(110)-oriented Zr₃ZnIn₂ surface in P4/mmm, 6.5 Å thick by r²SCAN -> E_vac − EF 3.80 eV
(100)-oriented MoCoNi₂Si₅ surface in Imm2, 5.7 Å thick by LDA -> E_vac − EF 4.87 eV
(110)-oriented Mo₂RuCu surface in P4mm, 4.5 Å thick by HISS -> E_vac − EF 4.68 eV
(110)-oriented Co₂C surface in Pnnm, 12.2 Å thick by BEEF-vdW -> E_vac − EF 4.57 eV
(101̄0)-oriented Y₃CBi surface in P6₃/mmc, 11.7 Å thick by MVS -> E_vac − EF 3.53 eV
Y2Al3Si2 in C2/m, (100) surface, 14.9 Å film by GGA-PBEsol -> E_vac − EF 3.72 eV
GeRhTe3, neutral Rh vacancy in a sheet, 30-atom cell by r²SCAN+D3(BJ)-ATM (remark: doubtful: a missing or small moment may come from starting with too little spin, or none) -> E_vac − EF 5.13 eV
(112̄0)-oriented MgYPd₄Sn₂ surface in R3̄m, 4.6 Å thick by r²SCAN+D3(BJ)-ATM -> E_vac − EF 3.56 eV
(101̄1)-oriented Sr₄In₂Ga surface in R3̄m, 14.3 Å thick by r²SCAN+D4 -> E_vac − EF 2.83 eV
SrBiSe₂F, Si substitutional on Bi (Si_Bi) in a sheet, 1 out of 4 by HSE (remark: doubtful) -> E_vac − EF 4.70 eV
rock-salt GaTe in Fm-3m, (001) surface, 8.7 Å film by r²SCAN-L -> E_vac − EF 4.79 eV
(101̄0)-oriented Ta₃V₃Rh₂ surface in R32, 10.0 Å thick by GGA-PBEsol -> E_vac − EF 4.20 eV
HfSn₄SSe₉, Al substitutional on Sn (Al_Sn) (site 2 of 4) in a sheet, with 25% aluminum by r²SCAN+rVV10 -> E_vac − EF 6.34 eV
(100)-oriented BaCuGe₃ surface in I4mm, 4.5 Å thick by HSE12s+SOC -> E_vac − EF 3.67 eV
(001)-oriented Hf₂Ta₂C₃ surface in C2/m, 15.9 Å thick by GGA-PBEsol -> E_vac − EF 3.91 eV
(001)-oriented Ca₈PN₄ surface in F4̄3m, 10.5 Å thick by r²SCAN -> E_vac − EF 2.03 eV
NbCu2 in I4/mmm, (100) surface, 5.4 Å film by r²SCAN+SOC -> E_vac − EF 4.31 eV
(112̄0)-oriented Ti₃TaIn₂C₂ surface in P3m1, 7.8 Å thick by HSE -> E_vac − EF 3.44 eV
Ti₂FeIn, (110)-oriented film, ca. 8 Å thick, in the ordered crystal's own setting by SCAN+rVV10 -> E_vac − EF 4.61 eV
(100)-oriented UNCl surface in P4/nmm, 11.4 Å thick by r²SCAN (remark: doubtful) -> E_vac − EF 3.29 eV
(010)-oriented RuPtO₄ surface in P2₁/c, 9.0 Å thick by r²SCAN+SOC -> E_vac − EF 6.35 eV
TaIr in Pmma, (001) surface, 14.4 Å film by r²SCAN -> E_vac − EF 4.51 eV
CoPdCuSn in P3m1, (11-20) surface, 7.8 Å film by GGA-PBEsol -> E_vac − EF 4.50 eV
Ru₄Ni₃, (100)-oriented film, ~8 Å slab cut parallel to the {221} planes of the cubic parent structure by LDA -> E_vac − EF 4.67 eV
CaCu2Si in R-3m, (11-20) surface, 6.1 Å film by LDA -> E_vac − EF 4.29 eV
NbCu2Zn3 in P4/mmm, (110) surface, 8.0 Å film by LDA -> E_vac − EF 4.21 eV
MgAu6Zn5 in Immm, (001) surface, 6.6 Å film by HSE -> E_vac − EF 4.60 eV
(010)-oriented Sr₄Ag surface in Fdd2, 11.3 Å thick by HSE -> E_vac − EF 2.51 eV
(101̄0)-oriented Mg₂Ag₃In surface in P3̄m1, 16.2 Å thick by rVV10 -> E_vac − EF 3.94 eV
(100)-oriented HfZrSn surface in P4/nmm, 10.2 Å thick by GGA-PBEsol -> E_vac − EF 3.95 eV
TaMo in P4/nmm, (100) surface, 6.4 Å film by GGA-PBEsol -> E_vac − EF 4.07 eV
BaMgAuZn in R3m, (11-20) surface, 9.4 Å film by HSE -> E_vac − EF 3.05 eV